ωB97M-V//r²SCAN+rVV10 gives the etch step (*O)2SiF(OH) + HF(g) + NH3(g) → (*O)SiF2(OH) + *OH + NH3(g) (HF breaking the Si-O back bond, with NH3 as the proton's relay) on OH-covered SiO2 (0001) surface (α-quartz model) with 9.7 silanediol-type hydroxyls per nm², counted as OH (simulation cell with a 1.44 nm² cross-section parallel to the surface) (remark: r2SCAN+rVV10 missed its lab check on barriers) an E_TS − E_IS of 1.15 eV, a TS energy relative to separated reactants of -0.04 eV, an E_a,rev (from an intermediate) of 0.64 eV and a highest overall barrier between any state and a later state, with the desorption step counted of 1.15 eV.